Calculated properties

Task: estimate the r²SCAN result for a neutral Se_{i} center in ordered ZrSe0.5Te1.5 (No. 156) (24-atom cell, from the pure elements) (remark: doubtful: it includes the strain energy of another functional's geometry).
Answer: ΔEf 1.23 eV

Q: What does GGA-PBEsol give for a neutral Cu_{i} center in PbSn2SSe2 (No. 164) (24-atom cell, from the pure elements) (remark: doubtful)?
A: The ΔEf is 1.28 eV.

Task: estimate the PET-MAD-S 1.6 (machine-learned potential) result for a neutral K-on-Rb antisite in KRbSn2O3 (R-3m) (28-atom cell, from the pure elements).
Answer: ΔEf -0.04 eV

Q: What does r2SCAN+D3(BJ) give for a neutral Cd_{Zn} center (site 1 of 2) in Mg3CdZn2O6 (No. 156) (36-atom cell, from the pure elements) (remark: doubtful: it includes the strain energy of another functional's geometry)?
A: The ΔEf is 1.05 eV.

Task: estimate the GGA-PBEsol result for a neutral V_{Zr} center in ZrWC (No. 156) (27-atom cell, from the pure elements).
Answer: ΔEf 4.47 eV

Q: What does vdW-DF-cx give for a neutral Li-on-Nb antisite (site 1 of 2) in NaLiNb2O6 (R3) (40-atom cell, from the pure elements) (remark: doubtful: it includes the strain energy of another functional's geometry)?
A: The ΔEf is 11.71 eV.

Task: estimate the rVV10 result for a neutral C vacancy (site 2 of 2) in graphite (C) (P63/mmc) (48-atom cell, from the pure elements) (remark: doubtful).
Answer: ΔEf 7.86 eV

Q: What does PET-OMat-S (machine-learned potential) give for a neutral Br-on-Cl antisite in Li2ClBr (R-3m) (28-atom cell, from the pure elements)?
A: The ΔEf is 0.62 eV.